{"compound": "HfF₄ in its bulk form", "space_group": "C2/c", "system": "etch reaction HfF4(s) + 3 NH3(g) → HfF(NH2)3(g) + 3 HF(g)", "method": "r²SCAN+rVV10", "energy of the overall reaction per atom removed [eV]": 6.41}
{"compound": "CoO in its bulk form", "space_group": "Fm-3m", "system": "etch reaction CoO(s) + 2 HCl(g) + pyridine(g) → CoCl2(py)(g) + H2O(g) (py = pyridine)", "method": "HSE06-D3(BJ)//r²SCAN+rVV10", "remark": "only r2SCAN+rVV10 has a lab check's verdict", "energy of the overall reaction per atom removed [eV]": -0.80}
{"compound": "bulk Y2O3", "space_group": "Ia-3", "system": "etch reaction 1/2 Y2O3(s) + 3 HCl(g) + 2 N2H4(g) → YCl3(N2H4)2(g) + 1.5 H2O(g)", "method": "r²SCAN+rVV10", "energy of the overall reaction per atom removed [eV]": -1.79}
{"compound": "crystalline Fe", "space_group": "Im-3m", "system": "etch reaction Fe(s) + 2 HCl(g) + NH3(g) → FeCl2(NH3)(g) + H2(g)", "method": "rev-vdW-DF2//r²SCAN+rVV10", "remark": "only r2SCAN+rVV10 has a lab check's verdict", "energy of the overall reaction per atom removed [eV]": -0.16}
{"compound": "CoCl₂(101̄4) with one added CoCl₂ unit", "system": "reaction Co* + 2 Cl* + en(g) → CoCl2(en)(g) (en = ethylenediamine) at the added Co atom (originally bonded to 4 Cl), in-plane supercell area: 1.49 nm2", "method": "r²SCAN+rVV10", "remark": "not checked against measurements", "energy of the overall reaction per atom removed [eV]": -0.78}
{"compound": "(110) facet of CuBr", "system": "reaction Cu* + Br* + TMEDA(g) → Cu vacancy + CuBr(TMEDA)(g) (TMEDA = tetramethylethylenediamine) at a top Cu atom (originally bonded to 3 Br), in-plane supercell area: 1.78 nm2", "method": "ωB97M-V//r²SCAN+rVV10", "remark": "not checked against measurements; the whole slab distorted, so it may not be the real surface", "energy of the overall reaction per atom removed [eV]": 0.80}
{"compound": "fluorinated (110) face of rutile-phase SnO₂ carrying 9.3 fluorine atoms per square nanometer", "system": "reaction Sn* + 4 F* + PEt3(g) → Sn vacancy + SnF4(PEt3)(g) at a top Sn atom (originally bonded to 5 O and 1 F), in-plane supercell area: 1.29 nm2", "method": "RPBE//r²SCAN+rVV10", "remark": "not checked against measurements; sensitive to the slab's thickness", "energy of the overall reaction per atom removed [eV]": 1.56}
{"compound": "AlF₃ in its bulk form", "space_group": "R-3c", "system": "etch reaction AlF3(s) + 3 CH3COOH(g) → Al(CH3COO)3(g) + 3 HF(g)", "method": "RPBE//r²SCAN+rVV10", "remark": "only r2SCAN+rVV10 has a lab check's verdict", "energy of the overall reaction per atom removed [eV]": 1.98}
{"compound": "CaF₂ in its bulk form", "space_group": "Fm-3m", "system": "etch reaction CaF2(s) + CH3OH(g) → CaF(OCH3)(g) + HF(g)", "method": "ωB97M-V//r²SCAN+rVV10", "remark": "only r2SCAN+rVV10 has a lab check's verdict", "energy of the overall reaction per atom removed [eV]": 5.25}
{"compound": "ScF₃ in its bulk form", "space_group": "Pm-3m", "system": "etch reaction ScF3(s) + 2 Htfac(g) → ScF(tfac)2(g) + 2 HF(g) (tfac = trifluoroacetylacetonate)", "method": "rev-vdW-DF2//r²SCAN+rVV10", "remark": "only r2SCAN+rVV10 has a lab check's verdict", "energy of the overall reaction per atom removed [eV]": 2.27}
{"compound": "FeF₃ in its bulk form", "space_group": "R-3c", "system": "etch reaction FeF3(s) + 2 Hacac(g) → FeF(acac)2(g) + 2 HF(g)", "method": "ωB97M-V//r²SCAN+rVV10", "remark": "only r2SCAN+rVV10 has a lab check's verdict", "energy of the overall reaction per atom removed [eV]": 1.66}
{"compound": "(100) facet of AgCl", "system": "reaction Ag* + Cl* + TMEDA(g) → Ag vacancy + AgCl(TMEDA)(g) (TMEDA = tetramethylethylenediamine) at a top Ag atom (originally bonded to 4 Cl), in-plane supercell area: 1.81 nm2", "method": "ωB97M-V//r²SCAN+rVV10", "remark": "not checked against measurements; the whole slab distorted, so it may not be the real surface", "energy of the overall reaction per atom removed [eV]": 1.58}
{"compound": "(110) facet of ZnF₂", "system": "reaction Zn* + 2 F* + PEt3(g) → Zn vacancy + ZnF2(PEt3)(g) at a top Zn atom (originally bonded to 5 F), in-plane supercell area: 1.65 nm2", "method": "rev-vdW-DF2//r²SCAN+rVV10", "remark": "not checked against measurements", "energy of the overall reaction per atom removed [eV]": 2.02}
{"compound": "SnF4(001)", "system": "reaction Sn* + 4 F* + 2 Hacnac(g) → Sn vacancy + SnF2(acnac)2(g) + 2 HF(g) (acnac = 4-iminopent-2-en-2-olate) at a top Sn atom (originally bonded to 6 F), 1.65 nm² cell", "method": "r²SCAN+rVV10", "remark": "this method missed its lab check on which materials etch", "energy of the overall reaction per atom removed [eV]": 3.46}
{"compound": "Ga₂O₃ in its bulk form", "space_group": "C2/m", "system": "etch reaction 1/2 Ga2O3(s) + 3 HCl(g) + en(g) → GaCl3(en)(g) + 1.5 H2O(g) (en = ethylenediamine)", "method": "r²SCAN+rVV10", "energy of the overall reaction per atom removed [eV]": -1.65}
{"compound": "NiF₂ in its bulk form", "space_group": "P42/mnm", "system": "etch reaction NiF2(s) + pyridine(g) → NiF2(py)(g) (py = pyridine)", "method": "ωB97M-V//r²SCAN+rVV10", "remark": "only r2SCAN+rVV10 has a lab check's verdict", "energy of the overall reaction per atom removed [eV]": 2.01}